LDA predicts that a HfTa₃C₄(100) slab (Pm3̄m, cubic) has a surface formation energy of 2.0 J/m2.
r2SCAN+U, scaled to measurement predicts that rock salt MgO has a Mn²⁺ luminescence energy from r2SCAN+U of 1.66 eV.
PBEsol gives the (310) surface of Hf2Al (I4/mcm) a work function of 4.0 eV.
r²SCAN gives Ba₂In₂O₅ (Ima2, orthorhombic) a volumetric mass density of 6.33 g/cm³, an energy above the lowest-energy combination of other phases of 1 meV atom⁻¹ and an atomization energy per atom of 4.88 eV per atom.
r²SCAN predicts that Nb₂Cu (I4/mmm, tetragonal) has an enthalpy of formation of 0.2 eV per atom.
r²SCAN predicts that YMoB₃ (P2₁/m, monoclinic) has an enthalpy of formation of -0.7 eV per atom.
r2SCAN+rVV10 gives AgHg2InSe4 (Cm) a volumetric mass density of 6.93 g/cm³, an energy above the lowest-energy combination of other phases of 29 meV atom⁻¹ and an atomization energy per atom of 2.61 eV per atom.
HSE06 gives a neutral O vacancy in LiAg3Pt2O6 (C2/m) (O-rich) a defect formation enthalpy ΔH_f of 2.5 eV.